Calculations on gaseous FeH2(CO)4⁻ (doublet, rearranged, anion of: tetracarbonyldihydridoiron) with ωB97X-D3(BJ) yield a shortest Fe–H distance of 1.553 angstrom and a shortest Fe–C distance of 1.779 angstrom.